antipolar orthorhombic (Pbca) Hf0.5Zr0.5O2 with Ga on 12.5% of the cation sites and compensating vacancies on 3.12% of the O sites (clamped to the polar phase's (111) plane at -2% biaxial strain, in its own lowest orientation, one quasi-random Hf14Zr14Ga4O62 cell) was studied in DFT-LDA (remark: not checked against measurements; the monoclinic phase is strongly distorted), where its total energy referenced to the monoclinic film equals 8.0 meV per formula unit.